According to r2SCAN meta-GGA, AuGeSe (Pca2₁) has a reflectance at a wavelength of 450 nm of 47 %, a reflectance at a wavelength of 550 nm of 54 %, a reflectance at a wavelength of 633 nm of 54 % and a reflectance at a wavelength of 650 nm of 54 %.
At the r2SCAN meta-GGA level, La(CO3)(OH) (P212121) shows a Bader partial charge averaged over La sites of 2.29 e, a Bader partial charge averaged over H sites of 0.59 e, a Bader partial charge averaged over C sites of 2.36 e and a Bader partial charge averaged over O sites of -1.31 e.
At the r2SCAN+rVV10 level, C₁₂H₁₄O₄S (P2₁) shows an electron m* at 3° relative to the a axis of 1.9 mₑ, a b-axis electron effective mass of 3.0 mₑ and a me* (3° from c*) of 6.1 mₑ.
According to r2SCAN+rVV10, Ba₂ZnGeO (P2₁/m) has a formation energy relative to the convex hull of 92 meV/atom, a cohesion energy of 4.01 eV atom⁻¹ and a ρ of 5.52 g/cm^3.
According to r2SCAN+rVV10 shifted to the HSE06 gap, Na₂PbTeSe (Cmcm) has a refractive index in the long-wavelength limit of 2.78, a high-frequency dielectric constant of 7.74, a refractive index at a wavelength of 589 nm of 3.59, an optical birefringence (λ → ∞) of 0.544, a birefringence value (Δn) at λ = 589 nm of 1.308 and a direct absorption onset at α = 1 μm⁻¹ of 1.52 eV.
At the r2SCAN meta-GGA level, Nb₃VMo₈ (Immm) shows a N_4d(EF) of Nb in states/(eV·Nb atom) of 0.38, a N_3d(EF) of V in states/(eV·V atom) of 0.70 and a N_4d(EF) of Mo in states/(eV·Mo atom) of 0.35.
According to r2SCAN meta-GGA, PdAgAu6 (Amm2) has a minimum Au–Au interatomic distance of 2.84 Å, a minimum silver–gold bond distance d_min of 2.87 Å and a minimum palladium–gold bond distance d_min of 2.87 Å.
At the r2SCAN meta-GGA level, ScPt₅Si (P4/mmm) shows an elastic stiffness constant C11 of 325 GPa, an elastic stiffness constant C12 of 198 GPa, an elastic stiffness constant C13 of 154 GPa, an elastic stiffness constant C33 of 343 GPa, an elastic stiffness constant C44 of 86.0 GPa and an elastic stiffness constant C66 of 142 GPa.
According to r2SCAN meta-GGA, CaNi₂P₂ (I4/mmm) has an abs. cross section per particle volume (small sphere in water, 400–700 nm) of 17 μm²/μm³ and an abs. cross section per particle volume (small sphere in water, 700–1350 nm) of 10 μm²/μm³.
According to r2SCAN+U, YFeW₂O₈ (P1̄) has a 2p-projected electron count per O site in the occupied bands of 4.9 and an O 2p-band center vs. VBM (occupied states) of -5.11 eV.
At the r2SCAN meta-GGA level, MnGaSi (I4/mmm) shows an imaginary dielectric function ε2 (interband only) at 3 eV of 15 and an imaginary dielectric function ε2 (interband only) at 5 eV of 21.
At the r2SCAN meta-GGA level, Zn3MnCr8Se16 (R3m) shows a d(log moment)/d(log volume) of 0.40 and a bulk modulus (K) of 77.5 GPa.
At the r2SCAN+rVV10 level, C₁₄H₈ClCuN₄ (P2/c) shows a splitting of the top two valence bands of 0.00 eV.
At the r2SCAN+U level, LiCrGe2O6 (P21/c) shows a Bader partial charge averaged over Li sites of 0.91 e, a Bader partial charge averaged over Cr sites of 1.93 e, a Bader partial charge averaged over Ge sites of 2.49 e and a Bader partial charge averaged over O sites of -1.30 e.
At the r2SCAN meta-GGA level, Tl₃SrZn₂F₉ (P3̄m1) shows a calculated VBM–CBM gap of 4.44 eV.
At the r2SCAN meta-GGA level, ScHf₃Fe₄ (R3̄m) shows a λ_dip (reflectance) of 520 nm and a dip reflectance of 46 %.